Calculated properties

Q: What does r2SCAN+rVV10 give for a configurationally random alloy of SnxMo1−xS2 (x = 0.857) (P-3m1, no. 164)?
A: The mean magnitude of m_s(Mo) inside atomic spheres is 0.53 μB.

Task: estimate the r2SCAN+U result for a configurationally random alloy of CaVxZr1−xO3 (x = 0.625) (Pnma, no. 62).
Answer: mean magnitude of m_s(V) inside atomic spheres 0.77 μB

Q: What does r²SCAN give for a random alloy of Cu2Zn0.75Mn0.25SiS4 (Pmn21)?
A: The mean magnitude of m_s(Mn) inside atomic spheres is 4.15 μB.

Q: What does r2SCAN+U give for a configurationally random alloy of CoxZn1−xTiO3 (x = 0.5) (R-3, no. 148)?
A: The mean magnitude of m_s(Co) inside atomic spheres is 2.59 μB.

Q: What does r2SCAN+rVV10 give for a configurationally random alloy of (BixCr1−x)2S3 (x = 0.9585) (P1, no. 1) (remark: The cell didn't keep the structure that is given, since its atoms moved up to 1.2 Å from their sites, so its values are those of a distorted form)?
A: The mean magnitude of m_s(Cr) inside atomic spheres is 2.76 μB.

Q: What does r2SCAN+U give for a random alloy of Y2MoMnO7 (Fd-3m)?
A: The mean magnitude of m_s(Mn) inside atomic spheres is 3.37 μB and the mean magnitude of m_s(Mo) inside atomic spheres is 0.57 μB.

Q: What does r2SCAN+rVV10 give for a configurationally random alloy of (BixEu1−x)2Te3 (x = 0.9165) (R-3m, no. 166)?
A: The mean magnitude of m_s(Eu) inside atomic spheres is 6.62 μB.

Task: estimate the r²SCAN result for a configurationally random alloy of Ni1.5Co1.5B (Pnma, no. 62).
Answer: mean magnitude of m_s(Ni) inside atomic spheres 0.22 μB, mean magnitude of m_s(Co) inside atomic spheres 1.55 μB and mean magnitude of m_s(B) inside atomic spheres 0.06 μB

Task: estimate the r²SCAN result for a configurationally random alloy of SrTixRu1−xO3 (x = 0.25) (Pm-3m, no. 221).
Answer: mean magnitude of m_s(Ru) inside atomic spheres 1.11 μB and mean magnitude of m_s(O) inside atomic spheres 0.13 μB

Q: What does r²SCAN give for a configurationally random alloy of CrxZr1−xN (x = 0.25) (Fm-3m, no. 225)?
A: The mean magnitude of m_s(Cr) inside atomic spheres is 2.51 μB.

Task: estimate the r²SCAN result for a configurationally random alloy of BxNi1−xAs (x = 0.933) (F-43m, no. 216).
Answer: mean magnitude of m_s(Ni) inside atomic spheres 0.46 μB

Q: What does r²SCAN give for a configurationally random alloy of Fe0.75Cu2.25Sn (P6_3/mmc, no. 194)?
A: The mean magnitude of m_s(Fe) inside atomic spheres is 2.82 μB.